Simulation summary

amorphous SiO₂ with 4.1×10¹⁴ OH/cm², reaction C6H15Si* + H2O → C6H16OSi + H* at a full inhibitor layer of butyl(dimethylamino)dimethylsilane (bound by SiMe2(nBu)(NMe2) + H* → SiC6H15* + C2H7N; 2.1 per nm²), in-plane cell area 1.45 nm² by r2SCAN+rVV10 (remark: one patch of a glass that a learned potential made; the slab has a lower form) => q_B(reacting Si, TS) from Bader charge analysis 2.99 e, q_B(reacting H, TS) from Bader charge analysis 0.67 e